{"compound": "trigonal NbSSe", "space_group": "P-3m1, trigonal", "system": "Fe(Nb) defect, site fraction 1/8", "method": "GFN1-xTB (tight binding)", "remark": "doubtful: it relaxed to a cell whose proportions differ from the given one's by over 8%", "D(E) averaged from about 0.4 eV below to about 0.4 eV above EF [states/eV per atom]": 0.859}
{"compound": "NaLaNi2O4", "space_group": "Amm2", "system": "(010) surface, 9.1 Å film", "method": "DFT (PBE)", "surface energy per unit area [J m-2]": 0.77}
{"compound": "trigonal SnGe2Se2Te", "space_group": "P3m1, trigonal", "system": "(11-20) surface plane, 8.3 Å thick film", "method": "HSE06@PBE", "ionisation energy [eV]": 5.10}
{"compound": "hexagonal Y3LiS3TeSe", "space_group": "P-6, hexagonal", "method": "HSE06 hybrid DFT", "remark": "doubtful: it includes the strain energy of another functional's geometry", "ΔE_mix vs. P-62m LiY3S3Se2 and P-62m LiY3S3Te2 [meV per atom]": -2.687}